Task: estimate the r2SCAN+rVV10 result for amorphous C60Si40 at 2.360 g/cm³ (remark: a learned potential made the glass).
Answer: Young's modulus 203 GPa, mean bond length 1.845 Å, formation energy 0.434 eV/atom and pressure -6.3 GPa

Q: What does r2SCAN+rVV10 give for amorphous Si49H40N11 at 1.806 g/cm³ (remark: a learned potential made the glass)?
A: The Young's modulus is 50.1 GPa, the mean bond length is 2.164 Å, the formation energy is -0.0826 eV/atom and the pressure is 0.47 GPa.

Q: What does r2SCAN+rVV10 give for amorphous C:H (38 at.% H, density 1.595 g/cm³) (remark: a learned potential made the glass)?
A: The Young's modulus is 64.7 GPa, the mean coordination is 3.22, the mean bond length is 1.433 Å, the formation energy is 0.141 eV/atom and the pressure is 1.5 GPa.

Q: What does r2SCAN+rVV10 give for amorphous C95H5 at 3.389 g/cm³ (remark: a learned potential made the glass)?
A: The Young's modulus is 919 GPa, the mean coordination is 3.87, the mean bond length is 1.511 Å, the formation energy is 0.602 eV/atom and the pressure is 28 GPa.

Q: What does r2SCAN+rVV10 give for amorphous B7C3 (density 2.529 g/cm³) (remark: a learned potential made the glass)?
A: The Young's modulus is 391 GPa, the mean coordination is 4.96, the mean bond length is 1.711 Å, the formation energy is 0.280 eV/atom and the pressure is -1.2 GPa.

Q: What does r2SCAN+rVV10 give for amorphous SiB1.31C1.138 (density 2.679 g/cm³) (remark: a learned potential made the glass)?
A: The Young's modulus is 286 GPa, the mean bond length is 1.837 Å, the formation energy is 0.213 eV/atom and the pressure is -2.4 GPa.

Task: estimate the r2SCAN+rVV10 result for amorphous Si-N-B-O (39 at.% N, 14 at.% B and 7 at.% O, balance Si, density 2.405 g/cm³) (remark: a learned potential made the glass).
Answer: Young's modulus 159 GPa, mean bond length 1.804 Å, formation energy -0.901 eV/atom and pressure -4.5 GPa

Task: estimate the r2SCAN+rVV10 result for amorphous C:H (46 at.% H, density 2.347 g/cm³) (remark: a learned potential made the glass).
Answer: Young's modulus 319 GPa, mean coordination 3.78, mean bond length 1.499 Å, formation energy 0.207 eV/atom and pressure 29 GPa

Task: estimate the r2SCAN+rVV10 result for amorphous Si0.734N0.266:H (36 at.% H, density 2.160 g/cm³) (remark: a learned potential made the glass).
Answer: Young's modulus 88.0 GPa, mean coordination 3.73, mean bond length 2.057 Å, formation energy -0.189 eV/atom and pressure 2.8 GPa

Q: What does r2SCAN+rVV10 give for amorphous Si0.071B0.726N0.202:H (16 at.% H, density 2.294 g/cm³) (remark: a learned potential made the glass)?
A: The Young's modulus is 242 GPa, the mean coordination is 4.79, the mean bond length is 1.735 Å, the formation energy is -0.181 eV/atom and the pressure is 3.2 GPa.